PET-OMAD-S (machine-learned potential) gives a Cd_Ga center in YPdGa2 (space group Cmcm) (1 out of 16) (remark: doubtful: the cell isn't fully relaxed) a substitution energy E_sub of 0.8 eV. r²SCAN gives Sb substituting for Te in Cu3NiTe4 (space group P-43m) (1 in 16) (remark: doubtful: it includes the strain energy of another functional's geometry) a substitution energy E_sub of 0.6 eV. r²SCAN predicts that Zn substituting for In (next to 3 Pd, 2 Pt and 6 Ti) in Ti2PtPdIn2 (space group P-6m2) (1 in 12) has a substitution energy E_sub of 0.0 eV. GGA-PBEsol gives a Nb_Ta center (site 4 of 4) in a sheet of Ta4WSe10 (1 out of 8) a substitution energy E_sub of -0.2 eV. r²SCAN predicts that a W_Mo center (next to 7 Mo, 6 Nb and 1 V) in NbVMo3 (space group C2/c) (1 out of 18) has a substitution energy E_sub of 0.0 eV. HSE06+D3(BJ) gives a Pb_Sb center (site 3 of 4) in Sb2S3 (space group P-1) (1 out of 16) (remark: doubtful: it includes the strain energy of another functional's geometry) a substitution energy E_sub of 0.9 eV. GAM predicts that a Zn_Co center in Co3NiAs3S5 (space group R3) (1 out of 6) (remark: doubtful: it includes the strain energy of another functional's geometry) has a substitution energy E_sub of -0.2 eV. HSE gives a Ga_Al center in MgY2Al (space group P4/mmm) (1 out of 8) a substitution energy E_sub of -0.3 eV. r2SCAN+rVV10 predicts that a Pb_Al center (site 3 of 4) in GaAlP2 (space group P3m1) (1 out of 16) has a substitution energy E_sub of 2.9 eV. AM05 gives a Mo_V center in high-pressure delta-V2O5 (1 out of 12) (remark: doubtful: it includes the strain energy of another functional's geometry) a substitution energy E_sub of 1.1 eV. revTPSS gives a Ru_Mg center in pyrite-type MgO2 (1 out of 8) (remark: doubtful: it includes the strain energy of another functional's geometry) a substitution energy E_sub of 4.5 eV. GGA-PBEsol predicts that an Ir_Pt center in PtAgF4 (space group Fmmm) (1 out of 4) has a substitution energy E_sub of 0.1 eV.